First-principles data

LiCrMo2O8(10-1) [No. 2] was studied in r2SCAN+U, where its surface energy σ equals 0.5 J/m².

A15 Nb3Si(211) was studied in r2SCAN, where its surface energy σ equals 2.1 J/m².

Ti2NbZn(331) [No. 225] was studied in r2SCAN+rVV10, where its surface energy σ equals 2.3 J/m².

The (102) surface of Hf2Zn [I4/mmm] was studied in r2SCAN+rVV10, where its surface energy σ equals 2.2 J/m².

Cd2Si2As3P(30-1) [No. 5] was studied in r2SCAN, where its surface energy σ equals 0.7 J/m².

RbTl2Sn2(110) [No. 139] was studied in r2SCAN+rVV10, where its surface energy σ equals 0.6 J/m².

The (21-31) surface of Hf6NiAl2 [P-62m] (no spin) was studied in r2SCAN, where its surface energy σ equals 2.1 J/m².

NbSb3O7(011) [No. 2] was studied in r2SCAN+rVV10, where its surface energy σ equals 0.6 J/m².

Within r2SCAN, the (211) surface of Sm2Pd2In [P4/mbm] is found to have a surface energy σ of 1.1 J/m².

In3S(01-18) [No. 166] was studied in r2SCAN+rVV10, where its surface energy σ equals 0.5 J/m².

Within r2SCAN+rVV10, the (10-11) surface of CaGa2P2 [P63/mmc] (remark: may be polar) is found to have a surface energy σ of 1.1 J/m².

Within r2SCAN, BeAs2(211) [No. 98] (remark: may be polar) is found to have a surface energy σ of 0.5 J/m².

α-magnesium bismuthide(0001) was studied in r2SCAN+rVV10, where its surface energy σ equals 0.5 J/m².

Within r2SCAN, the (111) surface of CaFe4Sb12 [Im-3] is found to have a surface energy σ of 0.9 J/m².

TiAl4C4(0001) [No. 164] was studied in r2SCAN, where its surface energy σ equals 1.2 J/m².

Within r2SCAN, Co3GaGe2(20-21) [No. 191] is found to have a surface energy σ of 1.7 J/m².